Compound; Symmetry; System; Functional; Remark; Lattice strain perpendicular to the (001) planes [%]
Gd1 Ge2 Mn1 Ru1; I4̄m2; biaxial ε_∥ = +2%, (001) plane; DFT-PBEsol; -; -1.808
Mn2 Ta4 V1 W1; P4/mmm; biaxial ε_∥ = +1%, (001) plane; DFT (r2SCAN); -; -0.816
powellite (CaMoO₄); -; biaxial ε_∥ = -2%, (001) plane; DFT-PBEsol; -; 1.657
Ge3 W5; I4/mcm; biaxial ε_∥ = -3%, (001) plane; DFT (r2SCAN); -; 3.511
Pd2 Pt1 Tl1; P4/mmm; biaxial ε_∥ = +1.6%, (001) plane; DFT (r2SCAN); -; -2.417
C1 Cr2 Pt1 W1; P4/mmm; biaxial ε_∥ = -0.5%, (001) plane; DFT (r2SCAN); -; 0.137
Be1 Ca1 O2; I4̄2d; biaxial ε_∥ = +1.5%, (001) plane; hybrid DFT (HSE06); -; -2.174
Fe5 Ga2 Si1; I4/mmm; biaxial ε_∥ = +1.5%, (001) plane; DFT-PBEsol; -; -1.471
chalcopyrite CuBSe2; I-42d; -4.5% biaxial strain in the (001) plane; hybrid DFT (HSE06); -; 4.727
Ba1 Fe2 Se4; I4/m; biaxial ε_∥ = +1.5%, (001) plane; DFT-PBEsol; not the ground state; -0.541
Co1 Ge4 Hf4 Ni3; I4̄2m; biaxial ε_∥ = -2%, (001) plane; DFT (r2SCAN); -; 1.510
Al3 Co6 Hf2 Mo1; P4/mmm; biaxial ε_∥ = +3.6%, (001) plane; DFT-PBEsol; -; -3.532